tetragonal ordered Zn$_{0.25}$Cd$_{0.25}$Hg$_{0.5}$Te (space group P$\bar{4}$2m); HSE06; calculated band gap 0.81 eV